Compound & Space group & System & Theory & Remark & ²⁷Al principal hyperfine constant Aii (smallest in magnitude) [MHz] & Aluminum-27 A-tensor principal value ranked second by magnitude [MHz] & Largest-magnitude principal component of A(²⁷Al) [MHz] \\
\hline
wurtzite AlN & - & Co(Al) defect, charge 0, spin 2, about Cs symmetry, nucleus: Al with 4 N at 1.88 to 1.90 Å, 3.13 Å from the atom with the most spin, mean of 2 alike & HSE & the isotropic part lacks core polarization & 0.26 & 0.62 & 2.30 \\
α-Al2O3 & R-3c & C on Al's site next to Hf on Al's site, charge +1, spin 1/2, about C3 symmetry, nucleus: Al with 6 O at 1.82 to 2.14 Å, 3.19 Å from the atom with the most spin, mean of 3 alike & HSE & this charge is never the stable one; the isotropic part lacks core polarization & 10.8 & 10.9 & 14.9 \\